amorphous InGaZnO_x (In/Ga/Zn molar ratio 1/1/4), Zn atom (bonded to 5 O; to 4 O without the defect; 3.65 Å from the defect) at an O vacancy holding two H (charge 0; as two H on metals; the missing O was bonded to 2 Ga and 1 Zn; nearest metals Zn at 1.9 Å, Ga at 1.9 Å, Ga at 2.1 Å, Ga at 3.0 Å and Ga at 3.1 Å) | LAK on r2SCAN geometries (remark: such values missed their lab check; a learned potential made the glass; includes a lasting rearrangement of the glass; the sign means little, as η is near 1) | electric quadrupole interaction constant C_Q(⁶⁷Zn): 12.2 MHz